When a R-3m YOF(0001)/P6_3/mmc WSe2(0001) stack is calculated with r2SCAN+rVV10 with HSE06 band edges, the valence band offset of YOF with respect to WSe2 is -2.43 eV and the conduction band offset of YOF with respect to WSe2 is 2.82 eV.
We ran DFT-HSE06 on Pt substituting for Ni at the type-B NiSi2(111)/Si(111) interface (1.95×10¹⁴ per cm²) (remark: an idealized interface; the same calculation in r2SCAN failed its lab check) and found that its energy change on moving the impurity from the main interface site to the Ni site in the second atomic layer of NiSi2 is 0.00 eV and its ΔE (substituting for Ni in bulk NiSi2, relative to the main interface site) is 0.12 eV.
We ran r2SCAN+rVV10 on monolayer HfSe2 on TaC(100) and found that its work of separation without relaxation is 0.960 J/m^2, its interlayer spacing at the contact is 2.837 angstrom, its contact work function is 3.682 eV and its change in vacuum level upon adsorption of the 2D material is 1.125 eV.
We ran r2SCAN+rVV10 with HSE06 band edges on R-3m KDyS2(10-14) contacted by Pnma Co2Si(001) (remark: this method failed a lab check: a barrier's change between two metals on one substrate; 4f levels left out) and found that its Schottky barrier height for electrons is 1.02 eV and its Schottky barrier height for holes is 2.14 eV.
We ran r2SCAN+rVV10 on P6_3/mmc Tl(0001) deposited on Pm-3m TmAu(110) and found that its work of interfacial separation is 1.49 J/m^2, its d_min (film–substrate) is 2.97 angstrom and its ΔΦ (Tl relative to TmAu) is 0.04 eV.
We ran r2SCAN+rVV10 on P4/nmm Bi2OS2(001) deposited on Fm-3m NaF(100) and found that its work of interfacial separation is 0.27 J/m^2, its d_min (film–substrate) is 2.94 angstrom and its interface dipole potential step ΔV is 0.09 eV.
When a F-43m GaSb(110)/F-43m CdSe(110) stack, fit 2 is calculated with r2SCAN+rVV10 with dielectric-dependent hybrid r2SCAN band edges (remark: this method missed its lab check), the valence band offset of GaSb with respect to CdSe is 1.70 eV and the conduction band offset of GaSb with respect to CdSe is 0.52 eV.
When Pt3Zn/Ge(111) is calculated with DFT-r2SCAN, the γ_int is -0.49 J/m^2.
We ran a dielectric-dependent hybrid with spin–orbit coupling on PbZrO3/BaZrxHf1−xO3 (x = 0.25) on PbSnO3(001) (remark: this method failed a lab check: barrier for electrons) and found that its conduction band offset of BaZr0.25Hf0.75O3 with respect to PbZrO3 is 0.924 eV.
We ran r2SCAN+rVV10 on the Ti(10-10)/single-layer GeSe junction (remark: the sheet didn't stay whole) and found that its work of separation without relaxation is 4.667 J/m^2, its interlayer spacing at the contact is 1.46 angstrom, its contact work function is 3.927 eV and its change in vacuum level upon adsorption of the 2D material is 0.678 eV.
We ran DFT-r2SCAN on crystalline Hf3TaN4/ZrO2, with 4.5 interfacial O atoms per nm² (remark: a learned potential made the glass; this method failed its lab check) and found that its effective work function is 3.873 eV.
We ran r2SCAN+rVV10 with HSE06 band edges on Fm-3m CaF2(110) contacted by P-3m1 Ta2C(01-11) (remark: this method failed a lab check: a barrier's change between two metals on one substrate) and found that its Schottky barrier height for electrons is 2.82 eV and its Schottky barrier height for holes is 6.67 eV.
We ran r2SCAN+rVV10 with HSE06 band edges on monolayer MoTe2 on NbC(100) (remark: this method failed a lab check: a barrier's change between two contacts, against spectra) and found that its Schottky barrier height for electrons is 0.249 eV and its Schottky barrier height for holes is 1.127 eV.
We ran r2SCAN+rVV10 on Fm-3m MgSe(100) deposited on P6_3/mmc WS2(0001) and found that its work of interfacial separation is 0.30 J/m^2, its d_min (film–substrate) is 3.49 angstrom and its interface dipole potential step ΔV is -0.13 eV.
We ran r2SCAN with HSE06 band edges on crystalline MoAlN2/ZrO2, with 7 interfacial O atoms per nm² (remark: a learned potential made the glass; doubtful) and found that its Schottky barrier height for holes is 3.169 eV.
We ran DFT-r2SCAN on crystalline MoTaN2/ZrO2, with 2 interfacial O atoms per nm² (remark: a learned potential made the glass) and found that its metal work function after separation from the dielectric is 4.748 eV and its ideal work of separation with unrelaxed surfaces is 3.845 J/m^2.